Simulation summary

(Sc, H) co-doped anatase TiO2 (1 Sc_Ti + 1 H_i in 8 f.u.) (lowest arrangement found, stress-free, space group Cm) was studied in r2SCAN+rVV10 (remark: not checked against measurements), where its length of the shortest cell axis equals 3.796 angstrom, its middle value of the three lattice constants equals 3.806 angstrom, its longest lattice parameter equals 9.665 angstrom, its cell volume per formula unit equals 34.91 Å³ and its maximum atomic displacement from ideal positions equals 0.51 angstrom.